The complex formed by substitutional C on the O site and substitutional Sc on the Zr site in monoclinic ZrO2 (P21/c, monoclinic) (charge 0, spin 1/2, on the O site with 3 Zr at a mean 2.09 Å, about C1 symmetry, nucleus: Zr with 6 O at 2.04 to 2.34 Å and 1 C at 2.41 Å, 2.41 Å from the atom with the most spin) was studied in hybrid DFT (HSE06) (remark: this charge is never the stable one), where its atomic f spin population ρf (PAW sphere) equals 0.001 electrons.